DFT results

mBEEF run on Ni4IrPdGe2 (P-4m2) finished: near-Fermi-level density of states (DOS, window half-width ≈ 0.2 eV) = 0.979 states/eV per atom
r2SCAN run on C2 Nb3 P2 Sc1 (P3m1), -0.5% uniaxial strain along [1-100] finished: near-Fermi-level density of states (DOS, window half-width ≈ 0.2 eV) = 0.222 states/eV per atom, energy relative to the unstrained structure = 0.311 meV/atom, uniaxial stress σ (positive in tension) = -1.440 GPa
PBEsol run on Y2OsPt3Si4 (P-4m2), +1.2% biaxial strain in the (001) plane finished: near-Fermi-level density of states (DOS, window half-width ≈ 0.2 eV) = 0.315 states/eV per atom, energy relative to the unstrained structure = 3.951 meV/atom, mean in-plane normal stress in the tension-positive convention = 3.150 GPa
r2SCAN run on Ge2 Pd5 Sr1 (Immm), +2.4% biaxial strain in the (001) plane finished: near-Fermi-level density of states (DOS, window half-width ≈ 0.2 eV) = 0.418 states/eV per atom, energy relative to the unstrained structure = 10.90 meV/atom, mean in-plane normal stress in the tension-positive convention = 4.005 GPa
rVV10 run on I1 O1 Pu1 (P4/nmm) (remark: doubtful) finished: near-Fermi-level density of states (DOS, window half-width ≈ 0.2 eV) = 1.992 states/eV per atom, spin polarisation of the electronic states near the Fermi level = 100 %
LDA run on Se1 Sn3 Te5 (P3m1) finished: near-Fermi-level density of states (DOS, window half-width ≈ 0.2 eV) = 0.600 states/eV per atom
r²SCAN+rVV10 run on Ti2ReS3Se3 (Cm), on the lattice of Hf2ReS3Se3 finished: near-Fermi-level density of states (DOS, window half-width ≈ 0.2 eV) = 0.242 states/eV per atom
HSE06 run on ordered Hf3Zr0.5Ti0.5O (P4/mmm) finished: near-Fermi-level density of states (DOS, window half-width ≈ 0.2 eV) = 0.502 states/eV per atom
LDA run on Mn2Pt2PdNi (P4mm) (remark: doubtful: it relaxed to a cell whose proportions differ from the given one's by over 8%) finished: near-Fermi-level density of states (DOS, window half-width ≈ 0.2 eV) = 1.450 states/eV per atom, spin polarisation of the electronic states near the Fermi level = 36.44 %, largest local magnetic moment (spin contribution) = 2.195 μB
optPBE-vdW run on Mo1 Si1 Zr1 (P-62m) finished: near-Fermi-level density of states (DOS, window half-width ≈ 0.2 eV) = 1.096 states/eV per atom
MS0 run on Zr3VMoC5 (Cm) finished: near-Fermi-level density of states (DOS, window half-width ≈ 0.2 eV) = 0.319 states/eV per atom
TPSS run on HfZrCSi (R3m) finished: near-Fermi-level density of states (DOS, window half-width ≈ 0.2 eV) = 0.361 states/eV per atom, Fermi-surface average of v_F = 5.744 10⁵ m/s
WC run on Pt3 Rh1 Si4 Sr2 (P-4m2) finished: near-Fermi-level density of states (DOS, window half-width ≈ 0.2 eV) = 0.475 states/eV per atom
r2SCAN run on rhombohedral LaCuO3, +2% uniaxial strain along [11-20], other dimensions held finished: near-Fermi-level density of states (DOS, window half-width ≈ 0.2 eV) = 0.260 states/eV per atom, energy relative to the unstrained structure = 3.221 meV/atom, uniaxial stress σ (positive in tension) = 4.898 GPa
r²SCAN+SOC run on P1 Sb3 Ti1 (Pm), +2% uniaxial strain along [010] finished: near-Fermi-level density of states (DOS, window half-width ≈ 0.2 eV) = 0.623 states/eV per atom
PBEsol run on rock-salt TiC (Fm-3m), -0.5% uniaxial strain along [110] finished: near-Fermi-level density of states (DOS, window half-width ≈ 0.2 eV) = 0.149 states/eV per atom, energy relative to the unstrained structure = 0.341 meV/atom, uniaxial stress σ (positive in tension) = -2.178 GPa, Fermi-surface average of v_F = 5.579 10⁵ m/s
HSE06 run on N1 Nb1 (Fm-3m), at 1.5 GPa (remark: doubtful) finished: near-Fermi-level density of states (DOS, window half-width ≈ 0.2 eV) = 0.378 states/eV per atom
r²SCAN+D3(BJ)-ATM run on Te3 Ti2 (R-3), +3% biaxial strain in the (10-10) plane finished: near-Fermi-level density of states (DOS, window half-width ≈ 0.2 eV) = 0.748 states/eV per atom
r2SCAN run on Al1 Co1 Cu2 Pt2 (Fmm2), at 12 GPa (remark: doubtful: the cells may be in different spin or electronic states, so their differences needn't come from the stated change) finished: near-Fermi-level density of states (DOS, window half-width ≈ 0.2 eV) = 0.629 states/eV per atom, spin polarisation of the electronic states near the Fermi level = -17.48 %, largest local magnetic moment (spin contribution) = 1.757 μB
TM run on C2 Ga1 Ge1 Ta4 (P-6m2) finished: near-Fermi-level density of states (DOS, window half-width ≈ 0.2 eV) = 0.360 states/eV per atom
MVS run on Pt8Ag (I4/mmm) finished: near-Fermi-level density of states (DOS, window half-width ≈ 0.2 eV) = 1.012 states/eV per atom
rev-vdW-DF2 run on Ge3 S2 Te4 (P3m1), +1% biaxial strain in the (0001) plane finished: near-Fermi-level density of states (DOS, window half-width ≈ 0.2 eV) = 0.766 states/eV per atom, energy relative to the unstrained structure = 1.700 meV/atom, mean in-plane normal stress in the tension-positive convention = 0.868 GPa
LDA+SOC run on Al1 As1 Ga2 N2 (P3m1) finished: near-Fermi-level density of states (DOS, window half-width ≈ 0.2 eV) = 0.155 states/eV per atom
HSE12 run on delta-Pd2Al3 (P-3m1), +3.38% shear strain between [0001] and [11-20] finished: near-Fermi-level density of states (DOS, window half-width ≈ 0.2 eV) = 0.183 states/eV per atom
BLYP run on Ag3 In1 (I4/mmm), +0.8% uniaxial strain along [001] finished: near-Fermi-level density of states (DOS, window half-width ≈ 0.2 eV) = 0.313 states/eV per atom, Fermi-surface average of v_F = 11.77 10⁵ m/s, energy relative to the unstrained structure = 0.127 meV/atom, uniaxial stress σ (positive in tension) = 0.167 GPa
revTPSS run on Co2 Rh1 Ta1 (P4/mmm), -2% biaxial strain in the (100) plane finished: near-Fermi-level density of states (DOS, window half-width ≈ 0.2 eV) = 0.755 states/eV per atom, Fermi-surface average of v_F = 3.241 10⁵ m/s
r²SCAN+SOC run on Ga1 In2 S1 (Cmcm), -3% biaxial strain in the (010) plane finished: near-Fermi-level density of states (DOS, window half-width ≈ 0.2 eV) = 0.314 states/eV per atom
r2SCAN run on Al5 Y4 Zn1 (Amm2), +1% uniaxial strain along [100] finished: near-Fermi-level density of states (DOS, window half-width ≈ 0.2 eV) = 0.723 states/eV per atom, energy relative to the unstrained structure = 0.814 meV/atom, uniaxial stress σ (positive in tension) = 1.232 GPa
PBEsol run on Co1 Si2 Ta1 V1 (I-4m2), on the lattice of ZrTaCoSi2 finished: near-Fermi-level density of states (DOS, window half-width ≈ 0.2 eV) = 0.910 states/eV per atom, spin polarisation of the electronic states near the Fermi level = 44.63 %, largest local magnetic moment (spin contribution) = 1.911 μB
PBEsol run on Co1 Ni2 Ru5 (I4/mmm), at 8 GPa finished: near-Fermi-level density of states (DOS, window half-width ≈ 0.2 eV) = 1.114 states/eV per atom, spin polarisation of the electronic states near the Fermi level = -4.32 %, largest local magnetic moment (spin contribution) = 1.201 μB
HSE06 run on Ti1 V5 (Cmmm) finished: near-Fermi-level density of states (DOS, window half-width ≈ 0.2 eV) = 1.090 states/eV per atom
HSE06 run on perovskite-type YRh3B (Pm-3m) finished: near-Fermi-level density of states (DOS, window half-width ≈ 0.2 eV) = 0.525 states/eV per atom